- orthorhombic (Pca2_1) Hf<sub>0.5</sub>Zr<sub>0.5</sub>O<sub>2</sub>(111) ferroelectric capacitor with Ru(0001) electrodes at zero bias, 6 cation planes thick, ordered alloy, hcp Ru strained to fit the film, abrupt single-domain model, polarization counted from cubic fluorite, polarized from bottom to top, with one O vacancy just under cation plane 2 from the bottom (by its place in the cubic fluorite), on a site that is fourfold in the bulk, one per 45 Å², neutral cell, planes counted from the interface that the polarization points away from: r2SCAN+rVV10 (remark: not checked against measurements) layer-averaged cation Bader charge (cation layer 1) 2.48 e, layer-averaged cation Bader charge (cation layer 2) 2.63 e, layer-averaged cation Bader charge (cation layer 3) 2.67 e, layer-averaged cation Bader charge (cation layer 4) 2.67 e, layer-averaged cation Bader charge (cation layer 5) 2.67 e, layer-averaged cation Bader charge (cation layer 6) 2.49 e